First-principles data

[PBEsol] Cu2Al5, (101) slab, about 8 Å thick, with Co for the outermost Cu: work function Φ = 4.31 eV
[PBEsol] Ti2As(001) surface (#62), 4.1 Å film: work function Φ = 4.11 eV